Within DFT-LDA, a neutral Br vacancy defect in AcOBr [P4/nmm, no. 129] (24-atom cell) is found to have a total spin magnetic moment of the cell of 0.990 μ_B and a largest single-site spin moment (m_max) of 0.033 μ_B.
As substituting for Co in Mn2CoAl [F-43m] (1 in 8) was studied in HSE (remark: doubtful: the run may have ended in a false, metastable or unconverged electronic or spin state), where its total spin magnetic moment of the cell equals 70 μ_B and its largest single-site spin moment (m_max) equals 3.973 μ_B.
Within DFT-LDA, a C-on-N substitution (site 2 of 4) in Ga₂Al₅N₇ [Imm2, no. 44] (7.14% C) (remark: doubtful: the moment doesn't fit the electron count, so bands are partly filled on this k-mesh) is found to have a total spin magnetic moment of the cell of 0.871 μ_B and a largest single-site spin moment (m_max) of 0.256 μ_B.
A Mn-on-Mo substitution in cubic perovskite BaMoO₃ [Pm-3m, no. 221] (1 in 8) was studied in HSE, where its total spin magnetic moment of the cell equals 10.67 μ_B and its largest single-site spin moment (m_max) equals 4.531 μ_B.
Within GGA-PBEsol, a C-on-P substitution in Na₃Sr₃P₂Sb [P31m, no. 157] (1 in 6) is found to have a total spin magnetic moment of the cell of 1.001 μ_B and a largest single-site spin moment (m_max) of 0.360 μ_B.
A neutral N vacancy (5-fold site) in Ba2VN3 [Cmcm] (36-atom cell) was studied in DFT-LDA (remark: doubtful), where its total spin magnetic moment of the cell equals 0.200 μ_B and its largest single-site spin moment (m_max) equals 0.034 μ_B.
Neutral antisite Tl on the Sn sublattice in TlSnCl₃ [R-3, no. 148] (30-atom cell) was studied in rVV10 (remark: doubtful: the moment doesn't fit the electron count, so bands are partly filled on this k-mesh), where its total spin magnetic moment of the cell equals 0.776 μ_B and its largest single-site spin moment (m_max) equals 0.192 μ_B.
Within r2SCAN-L, a Co-on-Mg substitution in trirutile MgBi₂O₆ (1 in 4) (remark: doubtful) is found to have a total spin magnetic moment of the cell of 0.209 μ_B and a largest single-site spin moment (m_max) of 0.270 μ_B.
A Hg-on-Tl substitution in TlSnBr₃ [R3c, no. 161] (1 in 6) was studied in GGA-PBEsol (remark: doubtful: the moment doesn't fit the electron count, so bands are partly filled on this k-mesh), where its total spin magnetic moment of the cell equals 0.542 μ_B and its largest single-site spin moment (m_max) equals 0.069 μ_B.
A neutral Cl vacancy defect (site 2 of 2) in KYIn₂Cl₆ [R3, no. 146] (30-atom cell) was studied in r²SCAN, where its total spin magnetic moment of the cell equals 1 μ_B and its largest single-site spin moment (m_max) equals 0.159 μ_B.
Within DD-RSH-CAM, a Sn-on-As substitution (site 1 of 2) in ordered In₀.₅Al₀.₅P₀.₂₅As₀.₇₅ [Amm2, no. 38] (1 in 12) (remark: doubtful) is found to have a total spin magnetic moment of the cell of 0.250 μ_B and a largest single-site spin moment (m_max) of 0.041 μ_B.
Within WC, a neutral Cs vacancy defect in CsB₃H₃ [Fm-3m, no. 225] (28-atom cell) is found to have a total spin magnetic moment of the cell of 1 μ_B and a largest single-site spin moment (m_max) of 0.033 μ_B.
Mg substituting for Mo in ZnMoO4 [P2/c] (1 in 4) was studied in rVV10, where its total spin magnetic moment of the cell equals 4 μ_B and its largest single-site spin moment (m_max) equals 0.678 μ_B.
A neutral N interstitial in MnPdNi₄ [F-43m, no. 216] (24-atom cell) was studied in optB88-vdW (remark: doubtful), where its total spin magnetic moment of the cell equals 18.66 μ_B.
Within vdW-DF2, a Zr-on-Bi substitution in CaBi₂O₄ [C2/m, no. 12] (1 in 8) (remark: doubtful) is found to have a total spin magnetic moment of the cell of 0.003 μ_B and a largest single-site spin moment (m_max) of 0.001 μ_B.
A Zn-on-Pt substitution in 1T-PtS₂ (1 in 9) was studied in vdW-DF2 (remark: doubtful: the moment doesn't fit the electron count, so bands are partly filled on this k-mesh), where its total spin magnetic moment of the cell equals 0.591 μ_B and its largest single-site spin moment (m_max) equals 0.065 μ_B.